{"compound": "FrLuPo2", "space_group": "R-3m", "method": "r²SCAN shifted to the HSE06 gap + spin-orbit coupling", "long-wavelength refractive index": 2.87, "optical permittivity ε_opt": 8.24, "optical constant n at 589 nm": 3.54, "long-wavelength refractive-index anisotropy": 0.103, "birefringence at 589 nm": 0.864, "direct absorption onset at α = 1 μm⁻¹ [eV]": 1.13}
{"compound": "Ca2Ag9In", "space_group": "R-3m", "method": "r2SCAN", "Fermi-level DOS projected onto Ca 3d orbitals (per eV per Ca atom)": 0.33, "Fermi-level DOS projected onto Ag 4d orbitals (per eV per Ag atom)": 0.037, "Fermi-level DOS projected onto In 5s orbitals (per eV per In atom)": 0.099, "Fermi-level DOS projected onto In 5p orbitals (per eV per In atom)": 0.73}